formula	space group	case	theory	remark	result
hexagonal iron germanide(0001)	-	-	RPBE	-	carbon adsorption energy calculated with the RPBE functional 2.71 eV
AgIn₂SbTe₂	Cm	-	HSE06	-	theoretical Eg (direct) 0.60 eV; bandgap calculated with spin–orbit coupling (SOC) 0.41 eV
WC-type ZrSe	-	-	r2SCAN+rVV10	-	shear modulus 80 GPa; Young's modulus (Y) 199 GPa
Fe2P-type Pt₂Ge(112̄1)	-	-	the study of adsorption in BEEF-vdW (on RPBE's structures)	-	BEEF-vdW ensemble uncertainty in the O adsorption energy 0.22 eV; standard deviation σ_BEEF of the binding energy of adsorbed CO 0.19 eV; Bayesian error estimate (BEEF-vdW) for the difference in oxygen and CO adsorption energies 0.32 eV
NdH₂Cl	R3̄m	-	HSE06	4f levels left out	theoretical Eg (direct) 2.69 eV; bandgap calculated with spin–orbit coupling (SOC) 2.56 eV
Hg₇Cd₈TaTe₈Se₈	P1	-	r2SCAN+rVV10	-	ΔHf -0.35 eV/atom
Ag16Sn7TaTe16Se8	Pm	-	r2SCAN+rVV10	-	cell volume per atom 30.9 Å^3/atom
TaTeS	P2/m	-	vdW-DF3-opt2	-	ΔHf -0.71 eV/atom
ZrAsTe(011)	Immm	-	r2SCAN	-	electron work function 5.12 eV
BaPtAs₂	Cmcm	-	r2SCAN	-	shear modulus 29 GPa; Young's modulus (Y) 74 GPa
Zr₃GaO(130)	Cmcm	-	r2SCAN	-	electron work function 3.76 eV
TaWMo	Fmm2	-	r2SCAN	-	shear modulus 105 GPa; Young's modulus (Y) 279 GPa
ZnGaAsS(100)	Pmm2	-	r2SCAN+rVV10	from the mean of two faces 0.7 eV apart	ionization potential (semilocal DFT) 5.11 eV; electron affinity χ from a semilocal functional 4.41 eV
orthorhombic strontium stannate	Pnma	-	DD-RSH-CAM with spin-orbit coupling	-	theoretical excess of the smallest direct bandgap over the fundamental bandgap at the DD-RSH-CAM level 0.03 eV
CdZn7Te8O32	C2	(001) surface	r2SCAN	-	surface energy σ 0.93 J/m²
Heusler ScNi₂In	-	-	r2SCAN+rVV10	-	cell volume per atom 14.9 Å^3/atom
Ba₄FeTaO₈	Cmmm	-	r2SCAN	-	ΔHf -2.91 eV/atom
Cs₂AgNbS₄	Fddd	-	r2SCAN	-	ΔHf -1.25 eV/atom
CCPS	C2/c	-	r2SCAN+rVV10	-	incompressibility 38 GPa
chalcopyrite lithium aluminum telluride	-	-	HSE06	-	theoretical Eg (direct) 3.08 eV
LaIrCu	Pnma	-	r2SCAN	-	theoretical band gap 0.00 eV
ZrRhGa	P6̄2m	-	r2SCAN	-	surface energy for the energetically favored orientation and termination 1.66 J/m²
BiInTe₃	P2₁/m	-	G0W0 with spin-orbit coupling	-	theoretical band gap 0.43 eV
Ag2MgGeTe4	I-42m	(001) surface	r2SCAN	-	surface energy σ 0.23 J/m²